Relaxed structures from a DFT study of these cases:
- the reaction Al(Me2amd)* + F* + H(Me2amd)(g) → Al(Me2amd)2* + HF(g) (Me2amd = N,N'-dimethylacetamidinate) at a top Al atom (originally bonded to 3 F and 3 O) on fluorinated α-Al2O3(0001), with 10.2 F per nm²
- the reaction Al(Me2amd)2* + F* → Al vacancy + AlF(Me2amd)2(g) (Me2amd = N,N'-dimethylacetamidinate) at a top Al atom (originally bonded to 3 F and 3 O) on fluorinated α-Al2O3(0001), with 10.2 F per nm²
- the reaction Al* + 3 F* → Al vacancy + AlF3(g) at a top Al atom (originally bonded to 3 F and 3 O) on fluorinated α-Al2O3(0001), with 10.2 F per nm²
- the reaction Al* + 3 F* + 2 H(Me2amd)(g) → Al vacancy + AlF(Me2amd)2(g) + 2 HF(g) (Me2amd = N,N'-dimethylacetamidinate) at a top Al atom (originally bonded to 3 F and 3 O) on fluorinated α-Al2O3(0001), with 10.2 F per nm²
- a top Al atom (originally bonded to 3 F and 3 O) carrying 1 Me2amd (the surface has 1 F fewer; Me2amd = N,N'-dimethylacetamidinate) on fluorinated α-Al2O3(0001), with 10.2 F per nm²
- a top Al atom (originally bonded to 3 F and 3 O) carrying 2 Me2amd (the surface has 2 F fewer; Me2amd = N,N'-dimethylacetamidinate) on fluorinated α-Al2O3(0001), with 10.2 F per nm²

They can include metastable forms and reference structures, such as a clean host or a free molecule. Learned potentials proposed many of the starting structures, and made any amorphous part.

A slab (Al56C8F26H18N4O70), relaxed in r2SCAN+rVV10 with the first 42 atoms held:
182
Lattice="12.5758 0 0 -6.2879 10.891 0 0 0 30" pbc="T T F"
F 8.126 1.446 6.001
F 3.639 3.002 6.001
F -0.848 4.56 6
F 7.23 6.113 6.001
F 2.74 7.672 6
F -1.755 9.225 6
F 6.331 10.783 6
Al 0.031 0.167 7.603
Al 8.114 1.724 7.604
Al 3.624 3.28 7.603
Al -0.867 4.836 7.604
Al 7.217 6.391 7.604
Al 2.726 7.947 7.604
Al -1.766 9.503 7.603
F 8.436 0.029 8.319
F 3.944 1.584 8.319
F -0.547 3.14 8.318
F 7.538 4.697 8.318
F 3.046 6.253 8.318
F -1.445 7.808 8.318
F 6.639 9.364 8.318
O 11.106 0.622 8.385
O 1.325 1.072 8.357
O 6.614 2.178 8.385
O 9.409 2.628 8.357
O 2.123 3.734 8.385
O 4.918 4.184 8.357
O -2.368 5.29 8.385
O 0.427 5.74 8.357
O 5.716 6.846 8.385
O -4.065 7.295 8.357
O 1.225 8.402 8.385
O 4.02 8.852 8.357
O -3.267 9.957 8.384
O -0.472 10.407 8.357
Al 5.508 1.033 9.221
Al 1.017 2.589 9.221
Al 9.102 4.145 9.221
Al 4.61 5.701 9.221
Al 0.118 7.257 9.221
Al -4.372 8.813 9.221
Al 3.712 10.369 9.221
Al 2.67 0.477 9.54
Al 10.749 2.03 9.542
Al 6.252 3.581 9.548
Al 1.764 5.132 9.548
Al -2.728 6.691 9.538
Al 5.359 8.248 9.538
Al 0.868 9.808 9.537
O 4.3 0.106 10.468
O 6.818 0.52 10.498
O 9.616 0.905 10.476
O -0.205 1.671 10.463
O 2.325 2.082 10.486
O 5.127 2.453 10.477
O 7.882 3.223 10.471
O 10.407 3.641 10.491
O 0.622 4.011 10.48
O 3.387 4.779 10.463
O 5.916 5.197 10.474
O 8.714 5.569 10.471
O -1.111 6.335 10.467
O 1.42 6.748 10.477
O 4.219 7.125 10.462
O 6.986 7.891 10.462
O -3.066 8.304 10.484
O -0.273 8.684 10.468
O 2.496 9.447 10.462
O 5.021 9.868 10.49
O -4.752 10.24 10.466
Al 0.03 0.025 11.285
Al 8.093 1.572 11.312
Al 3.607 3.121 11.323
Al -0.894 4.68 11.314
Al 7.189 6.226 11.289
Al 2.708 7.78 11.278
Al -1.783 9.349 11.28
Al 5.394 1.05 11.847
Al 0.892 2.61 11.839
Al 8.95 4.162 11.824
Al 4.462 5.69 11.821
Al -0.016 7.236 11.806
Al -4.495 8.804 11.806
Al 3.601 10.363 11.801
O 11.179 0.515 12.643
O 1.076 0.959 12.649
O 3.877 1.672 12.643
O 9.195 2.512 12.645
O 2.196 3.61 12.642
O 4.703 4.059 12.625
O 0.191 5.604 12.627
O 5.759 6.742 12.613
O 8.299 7.156 12.635
O 1.27 8.288 12.591
O 3.799 8.703 12.628
O 6.575 9.478 12.625
O -3.194 9.847 12.613
O 8.401 0.152 12.653
O 6.708 2.039 12.668
O -0.635 3.216 12.69
O 7.437 4.808 12.651
O -2.319 5.149 12.669
O 2.951 6.353 12.656
O -1.516 7.914 12.657
O -0.675 10.277 12.7
Al 2.696 0.558 13.527
Al 10.756 2.086 13.526
Al 5.432 8.343 13.542
Al 0.967 9.895 13.486
Al 6.282 3.659 13.643
Al 1.803 5.188 13.644
Al -2.668 6.783 13.585
Al 8.08 1.608 13.946
Al 3.539 3.112 13.938
Al -0.951 4.648 13.929
Al 7.078 6.247 13.869
Al 2.581 7.766 13.853
Al -1.882 9.318 13.874
Al 6.2 10.858 13.891
F 7 0.391 14.706
O 2.488 1.94 14.732
F 5.098 2.739 14.725
F 0.594 4.282 14.726
F 8.651 5.694 14.75
O 1.477 6.686 14.743
O 6.777 7.78 14.721
O -3.026 8.234 14.737
O 2.236 9.302 14.687
O 5.059 9.729 14.689
F -2.244 10.8 14.72
O 7.678 3.131 14.774
O 10.502 3.475 14.824
O 3.193 4.658 14.774
O 5.998 5.149 14.766
O -1.346 6.185 14.775
F 4.136 7.254 14.814
F -0.362 8.809 14.844
O 9.662 1.111 14.919
O -4.834 10.535 14.872
O -0.393 1.445 15.019
Al 3.534 10.254 15.347
Al -4.561 8.814 15.424
Al 4.477 5.565 15.492
Al -0.038 7.09 15.479
Al 8.944 4.016 15.58
Al 1.271 1.31 15.747
Al 10.903 2.087 16.303
H 7.963 1.107 16.906
H -2.818 6.987 16.887
F -0.615 3.255 16.957
H 1.78 8.751 16.983
F 4.479 5.842 17.121
F -0.077 7.312 17.115
F -4.604 8.85 17.084
N 9.199 2.786 17.154
N 9.306 4.987 17.207
N 3.489 9.924 17.163
F 1.57 1.26 17.356
H 3.172 7.839 17.572
C 2.656 8.803 17.618
C 8.211 1.829 17.679
C -2.987 6.314 17.721
N 11.188 0.761 17.783
C 9.363 3.922 17.939
H 7.287 2.343 17.956
C 4.349 10.469 18.025
H -2.09 6.314 18.342
H -3.838 6.693 18.291
H 8.593 1.277 18.541
H 2.3 8.963 18.637
H -0.319 2.319 18.704
C -0.641 1.314 18.936
H 0.254 0.736 19.154
H 4.462 8.658 19.166
C 4.673 9.716 19.285
C 9.592 3.91 19.403
H 5.725 9.836 19.53
H -1.922 4.113 19.576
H 11.296 1.333 19.825
H 9.353 2.945 19.841
H 9.02 4.697 19.894
H 4.093 10.09 20.134

A slab (Al56C8F26H18N4O70), relaxed in r2SCAN+rVV10 with the first 42 atoms held:
182
Lattice="12.5758 0 0 -6.2879 10.891 0 0 0 30" pbc="T T F"
F 8.126 1.446 6.001
F 3.639 3.002 6.001
F -0.848 4.56 6
F 7.23 6.113 6.001
F 2.74 7.672 6
F -1.755 9.225 6
F 6.331 10.783 6
Al 0.031 0.167 7.603
Al 8.114 1.724 7.604
Al 3.624 3.28 7.603
Al -0.867 4.836 7.604
Al 7.217 6.391 7.604
Al 2.726 7.947 7.604
Al -1.766 9.503 7.603
F 8.436 0.029 8.319
F 3.944 1.584 8.319
F -0.547 3.14 8.318
F 7.538 4.697 8.318
F 3.046 6.253 8.318
F -1.445 7.808 8.318
F 6.639 9.364 8.318
O 11.106 0.622 8.385
O 1.325 1.072 8.357
O 6.614 2.178 8.385
O 9.409 2.628 8.357
O 2.123 3.734 8.385
O 4.918 4.184 8.357
O -2.368 5.29 8.385
O 0.427 5.74 8.357
O 5.716 6.846 8.385
O -4.065 7.295 8.357
O 1.225 8.402 8.385
O 4.02 8.852 8.357
O -3.267 9.957 8.384
O -0.472 10.407 8.357
Al 5.508 1.033 9.221
Al 1.017 2.589 9.221
Al 9.102 4.145 9.221
Al 4.61 5.701 9.221
Al 0.118 7.257 9.221
Al -4.372 8.813 9.221
Al 3.712 10.369 9.221
Al 2.669 0.476 9.541
Al 10.749 2.032 9.538
Al 6.254 3.584 9.545
Al 1.764 5.132 9.549
Al -2.728 6.692 9.539
Al 5.358 8.247 9.539
Al 0.869 9.807 9.536
O 4.3 0.104 10.468
O 6.817 0.521 10.493
O 9.617 0.905 10.469
O -0.204 1.673 10.466
O 2.325 2.081 10.487
O 5.129 2.453 10.472
O 7.881 3.229 10.46
O 10.412 3.644 10.486
O 0.622 4.01 10.485
O 3.386 4.778 10.464
O 5.914 5.2 10.477
O 8.713 5.574 10.475
O -1.108 6.335 10.469
O 1.42 6.747 10.481
O 4.22 7.122 10.464
O 6.984 7.892 10.465
O -3.066 8.305 10.483
O -0.269 8.683 10.468
O 2.496 9.442 10.461
O 5.022 9.864 10.487
O -4.756 10.239 10.473
Al 0.022 0.024 11.286
Al 8.095 1.577 11.296
Al 3.611 3.122 11.312
Al -0.895 4.682 11.316
Al 7.185 6.23 11.303
Al 2.71 7.775 11.285
Al -1.78 9.344 11.275
Al 5.405 1.047 11.841
Al 0.89 2.607 11.838
Al 8.946 4.178 11.82
Al 4.469 5.693 11.827
Al -0.012 7.234 11.812
Al -4.503 8.801 11.811
Al 3.596 10.352 11.801
O 8.394 0.155 12.627
O 11.186 0.505 12.618
O 3.886 1.671 12.631
O 9.19 2.535 12.617
O 2.193 3.602 12.649
O 4.703 4.056 12.626
O 7.434 4.81 12.649
O 0.198 5.597 12.638
O 5.762 6.745 12.632
O 8.296 7.163 12.637
O 1.274 8.286 12.601
O 3.8 8.695 12.627
O -3.196 9.847 12.612
O 1.078 0.954 12.656
O 6.709 2.048 12.658
O -0.64 3.216 12.701
O -2.306 5.146 12.668
O 2.956 6.349 12.662
O -1.514 7.909 12.657
O 6.565 9.468 12.651
O -0.671 10.274 12.699
Al 2.708 0.555 13.494
Al 10.732 2.08 13.473
Al 0.99 9.896 13.491
Al 1.808 5.189 13.646
Al -2.673 6.773 13.605
Al 5.412 8.335 13.582
Al 6.296 3.664 13.65
Al 8.079 1.617 13.919
Al 3.558 3.117 13.917
Al -0.959 4.655 13.939
Al 7.096 6.249 13.892
Al 2.595 7.775 13.866
Al -1.872 9.314 13.861
Al 6.158 10.823 13.894
F 7.002 0.395 14.682
O 2.532 1.923 14.725
F 5.104 2.734 14.724
F 8.696 5.698 14.685
O 1.49 6.681 14.747
O -3.009 8.239 14.73
O 2.268 9.304 14.701
O 4.994 9.73 14.728
F -2.249 10.79 14.722
O 9.665 1.149 14.781
O 7.682 3.113 14.783
F 0.583 4.27 14.761
O 3.191 4.642 14.779
O 5.999 5.147 14.766
O -1.321 6.197 14.784
F 4.151 7.238 14.821
O 6.785 7.787 14.754
F -0.353 8.823 14.846
O 10.517 3.515 14.917
O -4.864 10.54 14.907
O -0.398 1.477 14.954
Al -4.525 8.797 15.437
Al 4.48 5.546 15.502
Al -0.019 7.116 15.474
Al 3.476 10.351 15.48
Al 1.242 1.339 15.645
Al 8.865 3.995 15.709
Al 10.889 2.05 16.169
F 9.375 2.674 16.912
F 8.511 4.993 16.997
N 10.701 0.286 17.116
H 6.63 0.517 17.131
H -1.607 4.809 17.072
F 4.393 5.778 17.134
F -0.012 7.335 17.113
F -4.454 8.956 17.093
H 0.449 9.645 17.134
N 2.277 10.626 17.108
H 6.334 10.298 17.202
H 3.018 0.46 17.421
N 1.331 1.693 17.431
N -0.547 3.03 17.44
C 0.893 10.554 17.53
C 9.493 0.241 17.832
C 5.478 10.465 17.845
C -1.109 4.311 17.9
C 0.582 2.64 18.011
C 2.506 1.138 18.106
H -0.335 4.997 18.235
H 5.128 9.477 18.16
H 3.213 1.915 18.402
H 0.803 10.538 18.617
H 12.109 0.122 18.728
H -1.857 4.179 18.686
H 2.223 0.543 18.979
H 1.841 3.992 19.082
C 9.371 0.752 19.226
H 8.522 1.433 19.293
C 1.068 3.246 19.293
H 10.273 1.284 19.519
H 0.267 3.726 19.844
H 1.521 2.481 19.92
H 2.912 10.822 19.925

A slab (Al56C8F26H18N4O70), relaxed in r2SCAN+rVV10 with the first 42 atoms held:
182
Lattice="12.5758 0 0 -6.2879 10.891 0 0 0 30" pbc="T T F"
F 8.126 1.446 6.001
F 3.639 3.002 6.001
F -0.848 4.56 6
F 7.23 6.113 6.001
F 2.74 7.672 6
F -1.755 9.225 6
F 6.331 10.783 6
Al 0.031 0.167 7.603
Al 8.114 1.724 7.604
Al 3.624 3.28 7.603
Al -0.867 4.836 7.604
Al 7.217 6.391 7.604
Al 2.726 7.947 7.604
Al -1.766 9.503 7.603
F 8.436 0.029 8.319
F 3.944 1.584 8.319
F -0.547 3.14 8.318
F 7.538 4.697 8.318
F 3.046 6.253 8.318
F -1.445 7.808 8.318
F 6.639 9.364 8.318
O 11.106 0.622 8.385
O 1.325 1.072 8.357
O 6.614 2.178 8.385
O 9.409 2.628 8.357
O 2.123 3.734 8.385
O 4.918 4.184 8.357
O -2.368 5.29 8.385
O 0.427 5.74 8.357
O 5.716 6.846 8.385
O -4.065 7.295 8.357
O 1.225 8.402 8.385
O 4.02 8.852 8.357
O -3.267 9.957 8.384
O -0.472 10.407 8.357
Al 5.508 1.033 9.221
Al 1.017 2.589 9.221
Al 9.102 4.145 9.221
Al 4.61 5.701 9.221
Al 0.118 7.257 9.221
Al -4.372 8.813 9.221
Al 3.712 10.369 9.221
Al 2.669 0.476 9.541
Al 10.749 2.031 9.538
Al 6.254 3.584 9.546
Al 1.764 5.132 9.55
Al -2.728 6.692 9.54
Al 5.357 8.247 9.54
Al 0.869 9.807 9.537
O 4.3 0.104 10.467
O 6.817 0.521 10.492
O 9.618 0.905 10.469
O -0.204 1.673 10.466
O 2.325 2.081 10.487
O 5.129 2.453 10.472
O 7.881 3.229 10.46
O 10.412 3.644 10.486
O 0.622 4.01 10.484
O 3.386 4.778 10.463
O 5.914 5.2 10.478
O 8.713 5.574 10.475
O -1.108 6.335 10.469
O 1.42 6.747 10.481
O 4.22 7.122 10.464
O 6.984 7.892 10.466
O -3.065 8.305 10.483
O -0.269 8.683 10.468
O 2.496 9.442 10.461
O 5.022 9.864 10.488
O -4.756 10.239 10.473
Al 0.022 0.024 11.287
Al 8.095 1.576 11.296
Al 3.611 3.122 11.312
Al -0.895 4.682 11.316
Al 7.186 6.23 11.303
Al 2.71 7.775 11.285
Al -1.78 9.344 11.275
Al 5.405 1.047 11.841
Al 0.89 2.607 11.838
Al 8.946 4.178 11.82
Al 4.47 5.693 11.827
Al -0.012 7.235 11.812
Al -4.504 8.801 11.811
Al 3.596 10.352 11.801
O 8.394 0.154 12.627
O 11.186 0.505 12.618
O 3.886 1.671 12.63
O 9.19 2.535 12.617
O 2.192 3.602 12.648
O 4.703 4.056 12.625
O 7.434 4.81 12.649
O 0.198 5.597 12.638
O 5.762 6.745 12.633
O 8.296 7.163 12.637
O 1.274 8.286 12.602
O 3.801 8.695 12.627
O -3.197 9.847 12.611
O 1.078 0.954 12.655
O 6.709 2.048 12.658
O -0.641 3.216 12.702
O -2.306 5.146 12.668
O 2.956 6.35 12.662
O -1.514 7.909 12.657
O 6.564 9.468 12.652
O -0.671 10.274 12.698
Al 2.708 0.555 13.493
Al 10.731 2.08 13.475
Al 0.99 9.896 13.491
Al 1.808 5.19 13.646
Al -2.673 6.773 13.605
Al 5.413 8.335 13.583
Al 6.296 3.663 13.65
Al 8.079 1.617 13.919
Al 3.558 3.116 13.916
Al -0.959 4.655 13.939
Al 7.096 6.248 13.893
Al 2.596 7.775 13.867
Al -1.872 9.314 13.861
Al 6.157 10.823 13.895
F 7.002 0.395 14.682
O 2.532 1.923 14.723
F 5.103 2.733 14.724
F 8.696 5.698 14.685
O 1.491 6.681 14.747
O -3.009 8.239 14.729
O 2.268 9.305 14.701
O 4.994 9.73 14.729
F -2.249 10.789 14.721
O 9.665 1.149 14.781
O 7.681 3.112 14.783
F 0.583 4.27 14.761
O 3.19 4.641 14.777
O 5.998 5.147 14.766
O -1.321 6.198 14.784
F 4.151 7.237 14.823
O 6.785 7.787 14.755
F -0.352 8.823 14.845
O 10.517 3.516 14.918
O -4.865 10.54 14.907
O -0.398 1.478 14.954
Al -4.524 8.798 15.437
Al 4.478 5.544 15.502
Al -0.019 7.116 15.474
Al 3.476 10.352 15.481
Al 1.243 1.339 15.645
Al 8.863 3.994 15.709
Al 10.892 2.054 16.172
F 9.377 2.677 16.912
F 8.501 4.991 16.996
N 10.704 0.291 17.118
H 6.643 0.541 17.143
H -1.622 4.81 17.066
F 4.384 5.768 17.135
F -0.008 7.337 17.113
F -4.452 8.958 17.093
H 0.442 9.668 17.11
N 2.282 10.628 17.107
H 6.34 10.31 17.205
H 3.003 0.445 17.43
N 1.34 1.711 17.425
N -0.542 3.043 17.435
C 0.896 10.562 17.525
C 9.496 0.244 17.833
C 5.485 10.476 17.849
C -1.111 4.322 17.892
C 0.601 2.674 17.992
C 2.54 1.185 18.084
H -0.34 5.018 18.215
H 5.138 9.487 18.165
H 3.274 1.969 18.283
H 0.803 10.525 18.612
H 12.115 0.136 18.729
H -1.849 4.186 18.686
H 2.292 0.665 19.014
H 1.806 4.135 18.974
C 9.366 0.758 19.224
C 1.114 3.329 19.239
H 8.54 1.469 19.272
H 10.28 1.259 19.537
H 1.667 2.616 19.845
H 0.31 3.751 19.834
H 2.862 10.836 19.921
